1. K2Sc2As2O (space group I4/mmm), Ba substituting for K, 1 in 10: DFT (PBEsol) substitutional energy -1.30 eV
2. InGa<sub>6</sub>P<sub>3</sub>As<sub>4</sub> (space group #160), neutral Ga vacancy (V<sub>Ga</sub>) (site 3 of 6), 42-atom host supercell, chemical potentials taken from the elemental phases: r²SCAN+D3(BJ) (remark: doubtful: it includes the strain energy of another functional's geometry) E<sub>form</sub> 3.89 eV
3. AlB2-type WB<sub>2</sub>: MACE-MPA-0 (machine-learned potential) C<sub>44</sub> 90.21 GPa, polycrystalline Poisson's ratio ν (Hill average) 0.271, longitudinal wave velocity of the polycrystalline aggregate 5.859 km s⁻¹, polycrystalline shear wave velocity 3.283 km s⁻¹, Debye temperature from elastic constants 527.8 K
4. V<sub>2</sub>MoSe<sub>6</sub> (space group #12): r²SCAN+D3(BJ) E<sub>f</sub> -0.72 eV per atom
5. TiNbWAl (space group #216): DFT-LDA DOS within ~0.4 eV of E<sub>F</sub> 0.661 states/eV per atom
6. MoO<sub>2</sub>Cl<sub>2</sub> (space group #26), 2D sheet, 2L: DFT-LDA E<sub>vac</sub> − E<sub>VBM</sub> 8.16 eV
7. Ti<sub>8</sub>MnWCo<sub>2</sub> (space group #12): DFT (PBEsol) E<sub>f</sub> -0.16 eV per atom
8. ZrTaNb<sub>4</sub>N<sub>6</sub> (space group #156), neutral Nb vacancy (V<sub>Nb</sub>) (site 2 of 4), 48-atom host supercell, chemical potentials taken from the elemental phases: HSE06 hybrid DFT (remark: doubtful: it includes the strain energy of another functional's geometry) E<sub>form</sub> 2.88 eV